[r2SCAN] Na2MgSiO4 in Pc: lowest energy change on exchanging the positions of two dissimilar atoms = 1.25 eV
[r2SCAN+rVV10] Na7Al2Sb5 in P21/m: lowest energy change on exchanging the positions of two dissimilar atoms = 1.58 eV
[r2SCAN] KAlTe2 in I4/mcm: lowest energy change on exchanging the positions of two dissimilar atoms = 3.61 eV
[r2SCAN] FeGe2 in I4/mcm, elements: metals: lowest energy change on exchanging the positions of two dissimilar atoms = 2.84 eV
[r2SCAN] HoNiSb2 in P4/nmm (remark: another defect is cheaper): lowest energy change on exchanging the positions of two dissimilar atoms = 2.61 eV
[r2SCAN] MnRuAs in P-62m: lowest energy change on exchanging the positions of two dissimilar atoms = 0.99 eV
[r2SCAN] tau-Ta2Co21B6: lowest energy change on exchanging the positions of two dissimilar atoms = 0.82 eV
[r2SCAN] LaIr3Ge2 in P6/mmm: lowest energy change on exchanging the positions of two dissimilar atoms = 2.81 eV
[r2SCAN] Mg4Nb2O9 in P-3c1: lowest energy change on exchanging the positions of two dissimilar atoms = 1.82 eV
[r2SCAN] Y2AuAl6Ge4 in R-3m: lowest energy change on exchanging the positions of two dissimilar atoms = 1.41 eV
[r2SCAN] Cr3S4-type FeTi2S4: lowest energy change on exchanging the positions of two dissimilar atoms = 0.62 eV
[r2SCAN] ZrAl2 in Cmmm, elements: metals: lowest energy change on exchanging the positions of two dissimilar atoms = 2.51 eV
[r2SCAN] MnFe4Si3 in Amm2: lowest energy change on exchanging the positions of two dissimilar atoms = -0.23 eV
[r2SCAN] Hf2TcCo in Fm-3m: lowest energy change on exchanging the positions of two dissimilar atoms = 0.20 eV
[r2SCAN] FeAl5 in I4/mcm: lowest energy change on exchanging the positions of two dissimilar atoms = 1.09 eV
[r2SCAN] Pr4CuS3 in I4/mmm (remark: another defect is cheaper): lowest energy change on exchanging the positions of two dissimilar atoms = 6.69 eV